DFT results

r²SCAN+rVV10 run on (100) surface of Si0.5Ge0.5 in the 2×1 reconstruction with one Cl at each end of every dimer, etch step (*Si)SiCl3 + HCl(g) → *SiH + SiCl4(g) (HCl breaking the last Si-Si back bond; once the site has reacted with 2 HCl), at the Si that starts bonded to Cl at 2.04, Cl at 2.04, Cl at 2.04 and Si at 2.38 Å, whose 2.38 Å bond breaks, 1.22 nm² cell (remark: this method missed its lab check on barriers; a higher saddle may lie on the way; a lower path may exist; includes the strain of a crowded layer; may include the relief of strain in an etched pit; one random arrangement of the alloy) finished: reverse barrier (from the adsorbed products) = 3.43 eV
DFT (r2SCAN) run on an O vacancy near the interface of HfO2 on Si(001), 1.1 Å into the amorphous HfO2 from interface 1, the upper (001) face of Si against HfO2, total charge 0, reaction: the O vacancy + H2 → 2 H on its cations (remark: one path at one site in one model; the bonds that change differ from those named; more than one step, with one saddle converged; not checked against measurements) finished: reverse barrier = 1.03 eV
rev-vdW-DF2//r²SCAN+rVV10 run on bare rutile SnO2(110), ligand transfer O* + COF2 → O-COF* + F*, which hands F to a top Sn atom (originally bonded to 5 O), 1.29 nm² cell (remark: not checked against measurements; a barrierless path may exist; a higher saddle may lie on the way; sensitive to the slab's thickness; the saddle covers only a later part of the step; the saddle covers only part of the step) finished: reverse barrier = 1.56 eV
DFT (r2SCAN) run on Ge_2Si≡Ge• near SiO2 on relaxed Si0.25Ge0.75(001), 0.5 Å into the Si0.25Ge0.75 from interface 2, total charge 0, reaction: Ge-H + HF → Ge-F + H2 (remark: one path at one site in one model; the products have a lower arrangement; not checked against measurements) finished: reverse barrier = 1.05 eV, reaction energy (final less initial state) = 0.54 eV
r²SCAN+rVV10 run on chlorinated (-111) facet of m-HfO2 carrying 9.2 Cl per square nanometre, ligand transfer Cl* + Hhfac → hfac* + HCl, which hands hfac to a top Hf atom (originally bonded to 4 O and 3 Cl), 1.31 nm² cell (remark: this method missed its lab check on barriers; a far lower form of the product probably exists; a lower path may exist; includes the strain of a crowded layer; the saddle may be that of another motion) finished: reverse barrier (from the adsorbed products) = 0.71 eV
RPBE run on In dangling bond (back-bonded to two P and one O) near the Al2O3/In-terminated InP(001) interface, 0.4 Å into the InP from interface 2, the lower cation-terminated (001) face of InP against Al2O3, total charge 0, reaction: In-H → H in one of that atom's back bonds (remark: one path at one site in one model; the bonds that change differ from those named; the products have a lower arrangement; not checked against measurements) finished: reverse barrier = 0.95 eV, reaction energy (final less initial state) = 0.21 eV
ωB97M-V//r²SCAN+rVV10 run on amorphous SiO2 with 4.1 OH per nm², reaction O-H* + O-Fe(C5H5)* → (O)2Fe* + CpH (later ligand exchange; following O-H* + FeCp2 → O-Fe(C5H5)* + CpH; the grafted Fe is bonded to one O and one OH of the surface), 1.45 nm² cell (remark: r2SCAN+rVV10 missed its lab check on barriers; a spin crossing wasn't calculated; a structure isn't fully relaxed; may be largely strain; one patch of a glass that a learned potential made; the path was followed in a higher electronic state) finished: reverse barrier (from the adsorbed products) = 2.30 eV
r²SCAN+rVV10 run on O vacancy near the interface of SiO2 on Si0.5Ge0.5(001) strained to Si, 5.7 Å into the amorphous SiO2 from interface 1, total charge 0, reaction: Si-Si + HF → Si-F + H-Si (remark: one path at one site in one model; not checked against measurements) finished: reverse barrier = 3.73 eV
HISS run on dangling bond of Ge3≡Ge• type near the Ge(001)/HfO2 interface, 0.7 Å into the Ge from interface 2, the lower (001) face of Ge against HfO2, total charge 0, reaction: Ge-H + H′2 → Ge-H′ + HH′ (remark: one path at one site in one model; an end point may not be fully relaxed; more than one step, with one saddle converged; not checked against measurements) finished: reverse barrier = 1.44 eV
RPBE//r²SCAN+rVV10 run on fluorinated alpha-Al2O3(0001), 15.3 F/nm², ligand transfer F* + AlCl(CH3)2 → Cl* + AlF(CH3)2, which hands Cl to a top Al atom (originally bonded to 3 O and 3 F; already with 2 Cl in place of as many F), 1.37 nm² cell (remark: r2SCAN+rVV10 missed its lab check on barriers; a lower path may exist; a surface atom is also pulled from its site) finished: reverse barrier (from the adsorbed products) = 2.55 eV
DFT (r2SCAN) run on dangling-bond C adatom (hollow site, Si3 backbonds) near SiO2/4H-SiC on the polar faces, model 3, 0.5 Å into the amorphous SiO2 from interface 1, the Si face, (0001), of 4H-SiC against SiO2, total charge 0, reaction: C• + H2 → C-H + H (remark: one path at one site in one model; the products have a lower arrangement; the same calculation in HSE06 missed its lab check) finished: reverse barrier = 0.38 eV